First-principles data

PET-OMat-S (machine-learned potential) run on tetragonal Ti3GaN (P4/mbm, no. 127) finished: elastic stiffness coefficient c44 = 38.42 GPa, Hill-averaged Poisson ratio = 0.332, longitudinal sound velocity v_l (polycrystalline) = 6.571 km/s, aggregate shear-wave velocity V_S = 3.293 km/s, Θ_D (elastic) = 457.8 K
PET-OMAD-S (machine-learned potential) run on In3AlSb4 (I-42m) finished: elastic stiffness coefficient c44 = 28.93 GPa, Hill-averaged Poisson ratio = 0.282, Vickers hardness (empirical model) = 3.312 GPa, longitudinal sound velocity v_l (polycrystalline) = 3.661 km/s, aggregate shear-wave velocity V_S = 2.018 km/s, Θ_D (elastic) = 208.6 K